Computed values

Calculations on Sc$_{2}$HfIr$_{9}$ in No. 123 with r2SCAN+D3(BJ) yield a density of states within about 0.4 eV of the Fermi level of 0.833 states/eV per atom.

With HSE06, we obtain for a neutral selenium vacancy defect (next to 2 Hf and 1 Ti) in a sheet of HfTiVSe$_{6}$ (calculated in a cell of 27 atoms) (remark: doubtful: the average over energy may be far from the value at the Fermi level itself, and can even change the other way) a density of states within about 0.4 eV of the Fermi level of 0.082 states/eV per atom.

With r2SCAN+rVV10+SOC, we obtain for cadmium substituting for titanium (next to 10 Pd and 4 Ti) in Ti$_{3}$Pd$_{5}$ in No. 123 (sublattice concentration 1/12) a density of states within about 0.4 eV of the Fermi level of 0.737 states/eV per atom.

With rMS-RPBEl, we obtain for a neutral iridium vacancy defect (site 1 of 2) in ZrTaIr$_{6}$ in No. 123 (calculated in a cell of 32 atoms) a density of states within about 0.4 eV of the Fermi level of 0.648 states/eV per atom.

With HSEsol, we obtain for Ti$_{3}$GaC in No. 166 a density of states within about 0.4 eV of the Fermi level of 0.435 states/eV per atom.

With BEEF-vdW, we obtain for Ca$_{4}$Cu$_{3}$Al in No. 25 a density of states within about 0.4 eV of the Fermi level of 0.669 states/eV per atom.

With SCAN+rVV10, we obtain for a neutral rhodium vacancy defect in LaScRhSi$_{2}$ in No. 119 (calculated in a cell of 25 atoms) a density of states within about 0.4 eV of the Fermi level of 0.406 states/eV per atom.

With r²SCAN, we obtain for SrHf7C8 in Fmmm (close pair) a density of states within about 0.4 eV of the Fermi level of 0.294 states/eV per atom.

With r²SCAN, we obtain for yttrium substituting for lanthanum in CaLa$_{3}$Bi$_{4}$ in No. 221 (sublattice concentration 1/12) a density of states within about 0.4 eV of the Fermi level of 0.696 states/eV per atom.

With rSCAN, we obtain for Zn substituting for Mg (4-fold site) in Mg2ScCu in P4mm (25% Zn) a density of states within about 0.4 eV of the Fermi level of 0.543 states/eV per atom.

Calculations on Mg2LaSi2 in P4/mmm with r²SCAN yield a density of states within about 0.4 eV of the Fermi level of 0.318 states/eV per atom.

Calculations on Ba$_{2}$AgZn$_{3}$Sb$_{4}$ in No. 21 with HISS yield a density of states within about 0.4 eV of the Fermi level of 0.193 states/eV per atom.

Calculations on a neutral indium vacancy defect (next to 4 In and 1 Te) in In$_{5}$Bi$_{2}$Te in No. 42 (calculated in a cell of 32 atoms) with LDA yield a density of states within about 0.4 eV of the Fermi level of 0.433 states/eV per atom.

Calculations on Zn substituting for Cu (site 2 of 4) in Y3Cu8Ga in Cm (1 in 24) with GGA-PBEsol yield a density of states within about 0.4 eV of the Fermi level of 0.537 states/eV per atom.

Calculations on a neutral yttrium antisite on the barium site (site 1 of 2) in Ba$_{2}$LaYSe$_{4}$ in No. 10 (calculated in a cell of 32 atoms) with GGA-PBEsol yield a density of states within about 0.4 eV of the Fermi level of 0.429 states/eV per atom.

With LDA, we obtain for Mn$_{4}$FeGe$_{3}$ in No. 162 a density of states within about 0.4 eV of the Fermi level of 0.632 states/eV per atom, a spin polarisation near the Fermi level of -35.07 % and a largest spin moment on one atom of 3.340 μB.